According to r2SCAN, monoclinic NbTaCN(010) surface (Cm) (thickness t = 7.5 Å) has a density of states within about 0.2 eV of the Fermi level of 0.639 states/eV per atom.

At the LDA level, tetragonal nickel thallium sulfide Ni₂TlS₂ (I4/mmm) shows a density of states within about 0.2 eV of the Fermi level of 0.885 states/eV per atom.

According to r2SCAN, Hf3Si2 (P4/mbm) has a density of states within about 0.2 eV of the Fermi level of 0.625 states/eV per atom.

According to PW91, monoclinic platinum palladium germanide PtPdGe₂ (P2₁/m) has a density of states within about 0.2 eV of the Fermi level of 0.260 states/eV per atom.

At the PBEsol level, the (001) surface of TaW2Mo (C2/c) (9.0 Å film) shows a density of states within about 0.2 eV of the Fermi level of 0.679 states/eV per atom.

At the LDA level, hexagonal vanadium molybdenum nitride VMoN₂(112̄0) surface (P6̄m2) (thickness t = 8.5 Å) shows a density of states within about 0.2 eV of the Fermi level of 0.583 states/eV per atom.

At the LDA level, orthorhombic ordered NbAs₀.₅P₀.₅(010) surface (Imm2) (thickness t = 6.9 Å) shows a density of states within about 0.2 eV of the Fermi level of 0.600 states/eV per atom.

At the PBEsol level, orthorhombic titanium tantalum silicide TiTaSi₄ (F222) shows a density of states within about 0.2 eV of the Fermi level of 0.254 states/eV per atom.

According to PBEsol, tetragonal intermetallic V₂Al₅(100) surface (P4/mbm) (thickness t = 13.4 Å) has a density of states within about 0.2 eV of the Fermi level of 0.866 states/eV per atom.

According to vdW-DF, monoclinic strontium zinc nitride SrZn₂N₂(110) surface (P2/m) (thickness t = 5.1 Å) has a density of states within about 0.2 eV of the Fermi level of 0.063 states/eV per atom.

According to PBE, hexagonal intermetallic CoAg (P6̄m2) (remark: doubtful) has a density of states within about 0.2 eV of the Fermi level of 1.008 states/eV per atom.

At the PW91 level, L21 InMnNi₂(110) surface (thickness t = 6.4 Å) shows a density of states within about 0.2 eV of the Fermi level of 0.745 states/eV per atom, a spin polarisation near the Fermi level of -20.91 % and a largest spin moment on one atom of 3.729 μB.

According to PBEsol, the (110) surface of VNbO4 (I41md) (9.4 Å film) has a density of states within about 0.2 eV of the Fermi level of 0.426 states/eV per atom, a spin polarisation near the Fermi level of 88.95 % and a largest spin moment on one atom of 1.318 μB.

At the r2SCAN level, trigonal ordered Hf₀.₅Ti₀.₅N (P3̄m1) shows a density of states within about 0.2 eV of the Fermi level of 0.351 states/eV per atom and a mean Fermi velocity of 4.893 10⁵ m/s.

According to PBEsol, the (11-20) surface of MnVC2 (P-6m2) (4.0 Å film) (remark: doubtful) has a density of states within about 0.2 eV of the Fermi level of 1.032 states/eV per atom.

At the revPBE level, trigonal SnSi₂Ge₃ (P3m1) (remark: doubtful) shows a density of states within about 0.2 eV of the Fermi level of 0.027 states/eV per atom.